Task: estimate the DFT-r2SCAN result for CrB-type SrGe.
Answer: average net Bader charge per Sr atom 1.31 e and average net Bader charge per Ge atom -1.31 e

Q: What does r2SCAN+U+rVV10 give for Fe(SO4)2 [C2/m, #12]?
A: The average net Bader charge per Fe atom is 2.02 e, the average net Bader charge per S atom is 4.00 e and the average net Bader charge per O atom is -1.25 e.

Q: What does DFT-r2SCAN give for YTi2Pt9 [P4/mmm, #123]?
A: The average net Bader charge per Y atom is 1.80 e, the average net Bader charge per Ti atom is 1.71 e and the average net Bader charge per Pt atom is -0.58 e.

Q: What does DFT-r2SCAN give for Ni5Rh6Pt [Cmmm, #65]?
A: The average net Bader charge per Ni atom is 0.23 e, the average net Bader charge per Rh atom is -0.12 e and the average net Bader charge per Pt atom is -0.42 e.

Task: estimate the DFT-r2SCAN result for SrAg4As2 [P42/mnm].
Answer: average net Bader charge per Sr atom 1.45 e, average net Bader charge per Ag atom 0.04 e and average net Bader charge per As atom -0.80 e

Q: What does r2SCAN+U give for BaCo2(AsO4)2 [R-3, #148]?
A: The average net Bader charge per Ba atom is 1.70 e, the average net Bader charge per Co atom is 1.45 e, the average net Bader charge per As atom is 2.77 e and the average net Bader charge per O atom is -1.27 e.

Task: estimate the r2SCAN+rVV10 result for C26H36Cd2N2Se6 [P-1].
Answer: average net Bader charge per N atom -1.05 e, average net Bader charge per H atom 0.07 e, average net Bader charge per Cd atom 0.74 e, average net Bader charge per C atom 0.00 e and average net Bader charge per Se atom -0.31 e

Task: estimate the r2SCAN+U result for MnP2O6 [C2/c, #15].
Answer: average net Bader charge per Mn atom 1.64 e, average net Bader charge per P atom 3.88 e and average net Bader charge per O atom -1.57 e

Task: estimate the DFT-r2SCAN result for Ag2PdCl2F2 [Cmce, #64].
Answer: average net Bader charge per Ag atom 0.69 e, average net Bader charge per Pd atom 0.88 e, average net Bader charge per Cl atom -0.47 e and average net Bader charge per F atom -0.66 e

Task: estimate the DFT-r2SCAN result for Hf2C [Pnma, #62].
Answer: average net Bader charge per Hf atom 1.19 e and average net Bader charge per C atom -2.38 e

Task: estimate the DFT-r2SCAN result for Sr2Ag3RuO6 [C2/m, #12].
Answer: average net Bader charge per Ag atom 0.49 e, average net Bader charge per Sr atom 1.61 e, average net Bader charge per Ru atom 2.14 e and average net Bader charge per O atom -1.14 e

Q: What does r2SCAN+U+rVV10 give for Mn4SiO4(TeO3)Br2 [P21/m, #11]?
A: The average net Bader charge per Mn atom is 1.53 e, the average net Bader charge per Si atom is 3.30 e, the average net Bader charge per O atom is -1.47 e, the average net Bader charge per Te atom is 2.29 e and the average net Bader charge per Br atom is -0.69 e.

Task: estimate the DFT-r2SCAN result for Ba2ScOsO6 [Fm-3m, #225].
Answer: average net Bader charge per Ba atom 1.58 e, average net Bader charge per Sc atom 2.08 e, average net Bader charge per Os atom 2.31 e and average net Bader charge per O atom -1.26 e

Task: estimate the DFT-r2SCAN result for BaPd3Sn2 [P6mm].
Answer: average net Bader charge per Ba atom 1.28 e, average net Bader charge per Pd atom -0.62 e and average net Bader charge per Sn atom 0.29 e

Task: estimate the DFT-r2SCAN result for Ba2PdPt [P21/m, #11].
Answer: average net Bader charge per Ba atom 1.19 e, average net Bader charge per Pd atom -1.01 e and average net Bader charge per Pt atom -1.37 e

Task: estimate the r2SCAN+rVV10 result for Na3AcBi2S6 [C2/m, #12].
Answer: average net Bader charge per Na atom 0.86 e, average net Bader charge per Bi atom 1.36 e, average net Bader charge per Ac atom 2.05 e and average net Bader charge per S atom -1.23 e

Task: estimate the DFT-r2SCAN result for Sr2Au4SnGe3 [P-4m2].
Answer: average net Bader charge per Sr atom 1.45 e, average net Bader charge per Au atom -0.87 e, average net Bader charge per Sn atom 0.38 e and average net Bader charge per Ge atom 0.07 e

Q: What does DFT-r2SCAN give for Mn3PdPt4 [Cmmm]?
A: The average net Bader charge per Mn atom is 1.01 e, the average net Bader charge per Pd atom is -0.16 e and the average net Bader charge per Pt atom is -0.71 e.

Task: estimate the r2SCAN+U result for CaInUCl6 [P-31c].
Answer: average net Bader charge per Ca atom 1.60 e, average net Bader charge per In atom 0.85 e, average net Bader charge per U atom 2.14 e and average net Bader charge per Cl atom -0.76 e

Task: estimate the DFT-r2SCAN result for NbPd5Zn4 [P4/mmm].
Answer: average net Bader charge per Nb atom 0.99 e, average net Bader charge per Pd atom -0.56 e and average net Bader charge per Zn atom 0.45 e

Task: estimate the DFT-r2SCAN result for SmPtGa [Pnma, #62].
Answer: average net Bader charge per Sm atom 1.58 e, average net Bader charge per Pt atom -1.68 e and average net Bader charge per Ga atom 0.10 e

Task: estimate the DFT-r2SCAN result for Sc2CoNiIn4 [Amm2].
Answer: average net Bader charge per Sc atom 1.52 e, average net Bader charge per Co atom -0.88 e, average net Bader charge per Ni atom -0.95 e and average net Bader charge per In atom -0.30 e

Q: What does DFT-r2SCAN give for Sr4AgZn [P4/mmm, #123]?
A: The average net Bader charge per Sr atom is 0.95 e, the average net Bader charge per Ag atom is -1.88 e and the average net Bader charge per Zn atom is -1.92 e.

Task: estimate the r2SCAN+rVV10 result for Pb3Bi2S6 [C2/m, #12].
Answer: average net Bader charge per Pb atom 1.07 e, average net Bader charge per Bi atom 1.34 e and average net Bader charge per S atom -0.98 e